Calculated properties

rhombohedral LiMnI₃ (lithium manganese iodide) (R-3) by r²SCAN+U+rVV10 -> mean atomic volume 31.1 Å^3/atom
tetragonal FeZn intermetallic (P4/nmm) by r2SCAN -> mean atomic volume 12.8 Å^3/atom
Ti10CuSn6 (P-31m) by r2SCAN -> mean atomic volume 18.6 Å^3/atom
Ac5Tc2O12 (C2/m) by r2SCAN -> mean atomic volume 16.5 Å^3/atom